H₃PO₄-aided Si-O hydrolysis step in aqueous etching of Zr silicate (cluster model SiF₃-OZr(OH)₃), 3 further explicit waters, etchant at 1 mol/L, associative path / PBE0-D3(BJ)/SMD//B3LYP-D4 (remark: this method missed its lab check; the change with temperature is unreliable; the metal has fewer neighbors than in many solids, so may react far more easily than its film; the metal may hold too few waters; forms with a further bridge, which can be much lower, were left out) / per-bond log10 TST rate (rate in s⁻¹) for 1 M etchant at T = 80 °C: 6.6 / per-bond log10 TST rate (rate in s⁻¹) for 1 M etchant at T = 160 °C: 7.8